Calculated properties

Crystal & Functional & Remark & Thermodynamic threshold (T = 0 K) [eV] \\
\hline
dissociative electron attachment to gas-phase Cr(CO)4(PF3) forming PF3⁻ and Cr(CO)4 & ωB97M-V//ωB97X-D3(BJ) & not checked against measurements & 1.85 \\
gas-phase dissociative ionization e⁻ + GeMe2(NMe2) → GeMe2 + NMe2⁺ (rearranged) + 2 e⁻ & B2GP-PLYP-D3(BJ)//ωB97X-D3(BJ) & not checked against measurements; a structure keeps a stray imaginary mode & 7.82 \\
gas-phase dissociative electron attachment e⁻ + Mg(EtCp)F → MgF + EtCp⁻ & CCSD(T)//ωB97X-D3(BJ) & not checked against measurements & 1.80 \\
the gas-phase dissociative electron attachment e⁻ + Pt(CO)3(SMe2) → Pt(CO)2(SMe2)⁻ + CO & PBE0-D3(BJ)//ωB97X-D3(BJ) & not checked against measurements & 0.26 \\